| Formula | System | Method | Remark | Bader charge on Hf in the ground state [e] | QTAIM charge of Hf in the presence of the core hole, including the hole's charge [e] | Bader electron gain ΔN of the adsorbate in response to core ionization (overestimates the transferred charge) |
|---|---|---|---|---|---|---|
| surface-hydroxylated m-HfO₂(1̄11) (2.3 OH_t and 2.3 OH_br per nm²) | Hf atom (in C6H16HfN2; bonded to 2 N, and to 3 O of the surface) of the adsorbed product of the step O-H* + O-Hf(NEtMe)3* → (O)2Hf(NEtMe)2* + HNEtMe (earlier: Hf(NEtMe)4 binds at O-H and loses NEtMe as HNEtMe), adsorbate coverage of 0.76 per nm² | r²SCAN on r²SCAN+rVV10 geometries | the product may have lower forms | 2.44 | 2.52 | 0.49 |